{"compound": "CdZnTe2 (cadmium zinc telluride)", "space_group": "P3m1", "system": "Cd_Zn defect, growth conditions giving the lowest defect formation energy", "method": "r2SCAN+rVV10 with HSE06 band edges", "formation energy with Fermi level in mid gap [eV]": -0.09}
{"compound": "C14H28Cu2O20", "space_group": "P-1", "system": "(010) surface, ending in H (out of HO) over H, H (out of H2O), HO (out of H2O), O (out of HO) and H, from the bulk band edges", "method": "HSE06", "electron affinity [eV]": 2.70}
{"compound": "CdInPS", "space_group": "R3m", "system": "Tb_Cd defect", "method": "HSE06", "remark": "4f levels left out", "transition level above valence band (+1/0) [eV]": 1.56, "transition level below conduction band (+1/0) [eV]": 0.01}
{"compound": "chalcopyrite ZnSiP2", "space_group": "I-42d", "system": "C_P defect", "method": "r2SCAN with HSE06 band edges", "transition level above valence band (0/-1) [eV]": 0.04, "transition level below conduction band (0/-1) [eV]": 1.94}
{"compound": "Sr3Ag2Al7 intermetallic", "space_group": "R-3m", "system": "(10-11) face, top layer Al, then Sr and Ag", "method": "r²SCAN", "work function [eV]": 2.93}
{"compound": "NaS2 (sodium sulfide)", "space_group": "I-42d", "system": "(001) face, top layer Na, then 2 S and 2 S, from the bulk band edges", "method": "HSE06", "ionization potential [eV]": 5.03}
{"compound": "La2AgSi2", "space_group": "C2/m", "system": "(001) surface, ending in Ag over La and, on the other side, ending in Si over La", "method": "r²SCAN", "mean surface energy [J/m²]": 0.94, "mean tensile surface stress averaged over directions [N/m]": 1.2}
{"compound": "U3Si2C2(001) surface", "space_group": "I4/mmm", "system": "top layer U, then Si, U and C", "method": "r²SCAN", "work function [eV]": 3.30}
{"compound": "clathrate-II CsNa2Si17(100) surface", "system": "top layer 2 Na, then 2 Si", "method": "r²SCAN", "work function [eV]": 3.13}
{"compound": "BiIn3Te6", "space_group": "P21/m", "system": "In on Bi's site, in the growth that favours it most", "method": "r2SCAN+rVV10 with HSE06 band edges", "remark": "further charges may be stable", "formation energy with Fermi level in mid gap [eV]": 0.38}
{"compound": "Cs3Cr2Cl9 (cesium chromium chloride)", "space_group": "P63/mmc", "system": "(10-11) face, top layer Cl, then Cs, from the bulk band edges", "method": "r2SCAN+U+rVV10", "electron affinity [eV]": 3.71}
{"compound": "HgBeSe2 (mercury beryllium selenide)", "space_group": "I-42d", "system": "Se_Hg defect", "method": "r2SCAN with HSE06 band edges", "remark": "further charges may be stable", "emission width at 300 K (electron capture at charge +1) [eV]": 0.38}
{"compound": "Sc4C3", "space_group": "I-43d", "method": "r²SCAN", "nearest neighbours (Sc–C) [Å]": 2.25}
{"compound": "cubic GaP", "system": "O_P defect", "method": "DD-RSH-CAM", "transition level above valence band (+1/0) [eV]": 1.33, "transition level below conduction band (+1/0) [eV]": 0.99, "transition level above valence band (0/-1) [eV]": 1.75, "transition level below conduction band (0/-1) [eV]": 0.57, "experimental value": "GaP (F-43m): defect level above the valence band 1.452 eV (for O, deep donor, 0/+ transition, O on P site), defect level below the conduction band 893 meV, or 0.893 eV (for O, donor, P site)"}
{"compound": "monoclinic ZrO2", "system": "Ca_Zr defect", "method": "HSE06", "remark": "shallow levels aren't counted", "lowest stable charge [e]": -2}
{"compound": "2H-AlN", "system": "V_N–Ge_Al center", "method": "PBE0", "remark": "a lower state of Ge_Al–v_N(-3) may be missing", "binding energy (positive if they attract) (Ge_Al(-1) + v_N(-2) → Ge_Al–v_N(-3)) [eV]": 3.28}
{"compound": "ZnGa0.25Al1.75O4", "space_group": "Fd-3m", "system": "substitutionally disordered alloy", "method": "r²SCAN", "mixing energy [meV/atom]": 2.5, "interaction parameter [eV per shared site]": 0.079, "density [g/cm³]": 4.83, "volume above Vegard's law [%]": 0.0}
{"compound": "B2 PdIn", "system": "dilute solid solution of tantalum", "method": "r²SCAN", "remark": "it replaces In; with a chemical potential of -0.49 eV for the replaced atom", "heat of solution from its element [eV]": 0.64}
{"compound": "Cu2CdSiTeSe3", "space_group": "Cm", "system": "Tb on Cd's site, in the growth that favours it most", "method": "r2SCAN with HSE06 band edges", "formation energy with Fermi level in mid gap [eV]": 1.27}
{"compound": "Mg3Al14O24 (magnesium aluminum oxide)", "space_group": "Cm", "system": "Si_Al defect, Wyckoff site 2a, (x, y, z) = (0.67, 0, 0.67), atomic chemical potentials minimizing the defect formation energy", "method": "r2SCAN with HSE06 band edges", "formation energy with Fermi level at valence band top (charge +1) [eV]": -3.27, "formation energy with Fermi level at valence band top (charge -1) [eV]": 7.77}
{"compound": "chalcopyrite GaAlAs2", "space_group": "I-42d", "system": "(102) surface, ending in GaAlAs2 over GaAlAs2, from the bulk band edges", "method": "HSE06", "ionization potential [eV]": 5.56}
{"compound": "matlockite-type PrOCl", "method": "r²SCAN", "energy of formation [eV per atom]": -3.36, "experimental value": "formation enthalpy -1014 kJ/mol (298 K)"}
{"compound": "Cd0.75Mg0.25GeAs2", "space_group": "I-42d", "system": "random alloy", "method": "r2SCAN+rVV10", "energy of formation [eV per atom]": -0.19}
{"compound": "MgAl2TiO6 (magnesium aluminum titanium oxide)", "space_group": "R3", "system": "Be_Al defect, Wyckoff site 3a, (x, y, z) = (0, 0, 0.21), atomic chemical potentials minimizing the defect formation energy", "method": "r2SCAN with HSE06 band edges", "formation energy with Fermi level in mid gap [eV]": 1.02}